DFT results

Compound & Symmetry & Case & Method & Remark & Result \\
\hline
dimerized Si(100)-(2×1) surface saturated with one H atom per dimer atom & - & MoO2Cl2 adsorbed on a full inhibitor layer of butylphosphonic acid (bound by BuPO3H2 + H* → PC4H10O3* + H2; 5.1 per nm²), 1.18 nm² supercell & rev-vdW-DF2//r²SCAN+rVV10 & not checked against measurements & adsorption energy for molecular (undissociated) adsorption, negative if favorable -0.28 eV \\
InGaZnO$_4$ quenched into the amorphous state at 3 K ps⁻¹ & - & In atom (with a share of the trapped electrons; neighbours O at 2.09, 2.13, 2.16, 2.23 and 2.38 Å; nearest metal In at 2.88 Å; 2.01 Å from the defect) at an O vacancy (charge 0; the missing O was bonded to 3 In; nearest metals In at 1.9 Å, In at 2.0 Å, In at 2.1 Å, Zn at 2.9 Å and Ga at 3.4 Å) & HSE06 on r²SCAN geometries & such values missed their lab check, which had only other elements; a learned potential made the glass & nuclear quadrupole interaction constant C_Q(¹¹⁵In) -134 MHz; quadrupole asymmetry parameter η 0.63 \\
pseudomorphic Re overlayer on Ta(110) & - & - & DFT-PBEsol & the same calculation in r2SCAN+rVV10 missed its lab check on wetting & wetting energy per atom for monolayer 1 (relative to unstrained bulk metal, negative if wetting is favorable) 0.15 eV; ΔE per atom for adding monolayer 2 from unstrained bulk metal 0.63 eV; ΔE per atom for adding monolayer 3 from unstrained bulk metal 0.16 eV; excess surface energy of the monolayer-covered substrate over the bare substrate, bulk-metal reference 0.32 J m⁻²; E$_b$ per atom at 1 ML vs. free atoms (positive = bound) 8.64 eV; overlayer-to-subsurface energy difference per atom, E$_{sub}$ − E$_{surf}$, for the first ML capped by one substrate layer -0.42 eV \\
the gas-phase ion-pair formation e⁻ + AlHFCl → AlHCl⁺ + F⁻ + e⁻ & - & - & r²SCAN-D4//ωB97X-D3(BJ) & not checked against measurements & thermodynamic energy threshold E$_{thr}$ at 0 K 10.88 eV \\
antipolar orthorhombic (Pbca) HfO$_2$ doped with 3.12 cat.% Ca, charge-compensated by oxygen vacancies on 1.56% of the O sites & - & in-plane lattice fixed to the polar phase's (001) plane at +3% biaxial strain, most stable orientation of this phase, one Hf$_{31}$CaO$_{63}$ special quasirandom structure & DFT-PBEsol & not checked against measurements & shortest cell edge in the pseudocubic setting 4.886 Å; b$_{pc}$ (a$_{pc}$ ≤ b$_{pc}$ ≤ c$_{pc}$) 5.172 Å; pseudocubic long-axis length 5.389 Å \\
gaseous Rh(OMe)2⁻ & - & triplet, rearranged, anion of: dimethoxorhodium & ωB97X-D3(BJ) & - & zero-point energy E$_{ZP}$ 2.184 eV \\
hydroxylated wurtzite ZnO(0001) (5.6 bridging OH/nm²) & - & surface Zn atom (bonded to 4 O; 1.3 Å below the adsorbate-free surface's top heavy atom) beside the adsorbed product of the step OH* + CF3COOH → O2CCF3* + H2O, areal coverage of 0.92 per square nanometer & PBEsol ΔSCF on r²SCAN+rVV10 geometries & its lab check passed, but had no case like this; the slab has an unscreened polarization field; the slab's own field lowers the top's lines by roughly 0.2 eV against the substrate's; its calibration, in a metal, may not carry over; the product may have lower forms & Zn 2p3/2 core-electron binding energy (CEBE) from the adsorbate-free substrate's vacuum level on a scale anchored to one measured line 1024.65 eV \\
clean Si(001)-2×1, strained by −1.5% in its plane & - & reaction Ge (second layer) + Si (top layer) → Ge (top layer) + Si (second layer) (direct exchange between the top two layers; the two bonded atoms swap places directly, with no adatom or vacancy to help), 2.29 nm² cell & rev-vdW-DF2//r²SCAN+rVV10 & not checked against measurements; a bare dimer is flat rather than buckled in some state; its electronic state is in doubt & E$_{act}$ 1.24 eV; E$_a$,rev 1.46 eV \\
RhSi & P213 & free-standing 1.08 nm thick (111) film, 16 atomic layers, unlike faces with the top one Rh-terminated and cut 0.81 Å above the next Si layer, 300 K, current along [10-1], by projection on atomic spheres & DFT-r2SCAN & - & ballistic conductance projected onto layer 1 from the top (Rh), normalised to the total 7.6 %; ballistic conductance projected onto layer 2 from the top (Si), normalised to the total 3.4 %; ballistic conductance projected onto layer 3 from the top (Rh), normalised to the total 15.7 %; ballistic conductance projected onto layer 4 from the top (Si), normalised to the total 0.7 %; ballistic conductance projected onto layer 5 from the top (Rh), normalised to the total 7.0 %; ballistic conductance projected onto layer 6 from the top (Si), normalised to the total 2.3 % \\
Ni(CH$_2$CHCH) adsorbed on the Ni/Si-terminated NiSi(111) surface & - & - & RPBE//rev-vdW-DF2 & the same calculation in rev-vdW-DF2 missed its lab check & formation energy with Ni(s), CH$_4$(g) and H$_2$(g) as reference states 2.66 eV \\
rutile (100) TiO$_2$/SnO$_2$ SL & - & 2 and 1 cation planes in turn, stress-free, space group Pnn2, the ideal rutile cell's axes, single domain at 0 K and fixed strain & DFT-PBEsol & the same calculation in r2SCAN+rVV10 missed its lab check; the rutile cell can't hold a distortion that may lower it; functionals disagree on how polar it is; the cell is polar, so this may be a frozen ferroelectric's response; undoped rutile TiO2 comes out much too soft & mean zero-frequency dielectric permittivity ε(0) 53.0; cross-plane static dielectric constant κ 31.2; static dielectric tensor component ε$_{aa}$ 31.2; b-axis static k value 41.2; static k value in the c direction 86.6 \\
elementary step SiCl$_2$* + * → SiCl* + Cl* on C54-TiSi$_2$(111) with Si termination & - & - & optB88-vdW//rev-vdW-DF2 & not checked against measurements & energy change of the surface reaction, each species adsorbed on its own 0.22 eV \\